DFT results

Sr2Ca(AsO4)2 (R-3m, no. 166) | r²SCAN with spin–orbit coupling | spin splitting ΔE_VB 0.00 meV | k-linear spin-splitting coefficient of the valence band 0.00 eV Å | magnitude of the conduction-band spin splitting 0.00 meV | linear spin-splitting coefficient of the conduction band 0.00 eV Å
NaTlCaBr4 (Imma, no. 74) | r²SCAN with spin–orbit coupling | spin splitting ΔE_VB 0.00 meV | k-linear spin-splitting coefficient of the valence band 0.00 eV Å | magnitude of the conduction-band spin splitting 0.00 meV | linear spin-splitting coefficient of the conduction band 0.00 eV Å
SnO2 (Pnma, no. 62) | r²SCAN with spin–orbit coupling | spin splitting ΔE_VB 0.00 meV | k-linear spin-splitting coefficient of the valence band 0.00 eV Å | magnitude of the conduction-band spin splitting 0.00 meV | linear spin-splitting coefficient of the conduction band 0.00 eV Å
BaInSb (P3m1, no. 156) | r²SCAN with spin–orbit coupling | spin splitting ΔE_VB 120 meV | magnitude of the conduction-band spin splitting 6 meV
TlC4O2F2 (P-1, no. 2) | r²SCAN with spin–orbit coupling | spin splitting ΔE_VB 0.00 meV | k-linear spin-splitting coefficient of the valence band 0.00 eV Å | magnitude of the conduction-band spin splitting 0.00 meV | linear spin-splitting coefficient of the conduction band 0.00 eV Å
Cd(BF4)Br (C2/m, no. 12) | r²SCAN with spin–orbit coupling | spin splitting ΔE_VB 0.00 meV | k-linear spin-splitting coefficient of the valence band 0.00 eV Å | magnitude of the conduction-band spin splitting 0.00 meV | linear spin-splitting coefficient of the conduction band 0.00 eV Å
KNi2Se3 (R-3m, no. 166) | r²SCAN with spin–orbit coupling | spin splitting ΔE_VB 0.00 meV | k-linear spin-splitting coefficient of the valence band 0.00 eV Å | magnitude of the conduction-band spin splitting 0.00 meV | linear spin-splitting coefficient of the conduction band 0.00 eV Å
KC2O2N5 (P-1, no. 2) | r²SCAN with spin–orbit coupling | spin splitting ΔE_VB 0.00 meV | k-linear spin-splitting coefficient of the valence band 0.00 eV Å | magnitude of the conduction-band spin splitting 0.00 meV | linear spin-splitting coefficient of the conduction band 0.00 eV Å
In2SnTeO8 (Cmmm) | r²SCAN with spin–orbit coupling | spin splitting ΔE_VB 0.00 meV | k-linear spin-splitting coefficient of the valence band 0.00 eV Å | magnitude of the conduction-band spin splitting 0.00 meV | linear spin-splitting coefficient of the conduction band 0.00 eV Å
C14H12BrNO (P-1) | r²SCAN with spin–orbit coupling | spin splitting ΔE_VB 0.00 meV | k-linear spin-splitting coefficient of the valence band 0.00 eV Å | magnitude of the conduction-band spin splitting 0.00 meV | linear spin-splitting coefficient of the conduction band 0.00 eV Å
Ba4PbSe5 (I4, no. 79) | r²SCAN with spin–orbit coupling | spin splitting ΔE_VB 72 meV | k-linear spin-splitting coefficient of the valence band 0.42 eV Å | magnitude of the conduction-band spin splitting 12 meV
BiCoS (P2_13, no. 198) | r²SCAN with spin–orbit coupling | spin splitting ΔE_VB 180 meV | magnitude of the conduction-band spin splitting 22 meV
CsAuSe (Cmcm) | r²SCAN with spin–orbit coupling | spin splitting ΔE_VB 0.00 meV | k-linear spin-splitting coefficient of the valence band 0.00 eV Å | magnitude of the conduction-band spin splitting 0.00 meV | linear spin-splitting coefficient of the conduction band 0.00 eV Å
NaBS2O8 (P2/c, no. 13) | r²SCAN with spin–orbit coupling | spin splitting ΔE_VB 0.00 meV | k-linear spin-splitting coefficient of the valence band 0.00 eV Å | magnitude of the conduction-band spin splitting 0.00 meV | linear spin-splitting coefficient of the conduction band 0.00 eV Å
C3H4N3ORbS3 (P-1, no. 2) | r²SCAN with spin–orbit coupling | spin splitting ΔE_VB 0.00 meV | k-linear spin-splitting coefficient of the valence band 0.00 eV Å | magnitude of the conduction-band spin splitting 0.00 meV | linear spin-splitting coefficient of the conduction band 0.00 eV Å
Rb2ZnSiTe4 (I-42m, no. 121) | r²SCAN with spin–orbit coupling | spin splitting ΔE_VB 0.00 meV | magnitude of the conduction-band spin splitting 0.00 meV | linear spin-splitting coefficient of the conduction band 0.10 eV Å
Ba2BiCl (R-3m) | r²SCAN with spin–orbit coupling | spin splitting ΔE_VB 0.00 meV | k-linear spin-splitting coefficient of the valence band 0.00 eV Å | magnitude of the conduction-band spin splitting 0.00 meV | linear spin-splitting coefficient of the conduction band 0.00 eV Å
Ba3(Te2O5)(TeO3)Br2 (Pnma) | r²SCAN with spin–orbit coupling | spin splitting ΔE_VB 0.00 meV | k-linear spin-splitting coefficient of the valence band 0.00 eV Å | magnitude of the conduction-band spin splitting 0.00 meV | linear spin-splitting coefficient of the conduction band 0.00 eV Å
BaPdThSe3 (Cmcm, no. 63) | r²SCAN with spin–orbit coupling | spin splitting ΔE_VB 0.00 meV | k-linear spin-splitting coefficient of the valence band 0.00 eV Å | magnitude of the conduction-band spin splitting 0.00 meV | linear spin-splitting coefficient of the conduction band 0.00 eV Å
ZrGeF6 (Fm-3m, no. 225) | r²SCAN with spin–orbit coupling | spin splitting ΔE_VB 0.00 meV | k-linear spin-splitting coefficient of the valence band 0.00 eV Å | magnitude of the conduction-band spin splitting 0.00 meV | linear spin-splitting coefficient of the conduction band 0.00 eV Å
Rb2Li2ZrO4 (C2/m, no. 12) | r²SCAN with spin–orbit coupling | spin splitting ΔE_VB 0.00 meV | k-linear spin-splitting coefficient of the valence band 0.00 eV Å | magnitude of the conduction-band spin splitting 0.00 meV | linear spin-splitting coefficient of the conduction band 0.00 eV Å
GaSbO3 (Cc, no. 9) | r²SCAN with spin–orbit coupling | spin splitting ΔE_VB 10 meV | magnitude of the conduction-band spin splitting 9 meV | linear spin-splitting coefficient of the conduction band 0.18 eV Å
K2Sn3Br8 (C2/m) | r²SCAN with spin–orbit coupling | spin splitting ΔE_VB 0.00 meV | k-linear spin-splitting coefficient of the valence band 0.00 eV Å | magnitude of the conduction-band spin splitting 0.00 meV | linear spin-splitting coefficient of the conduction band 0.00 eV Å
Sr3Se2I2 (C2/m, no. 12) | r²SCAN with spin–orbit coupling | spin splitting ΔE_VB 0.00 meV | k-linear spin-splitting coefficient of the valence band 0.00 eV Å | magnitude of the conduction-band spin splitting 0.00 meV | linear spin-splitting coefficient of the conduction band 0.00 eV Å